Computed values

Formula	Symmetry	Method	Gravimetric capacity when filled with Li [mAh/g]
BeV2O6	#96	r²SCAN+U	125
Mg3MoO6	#146	r²SCAN	99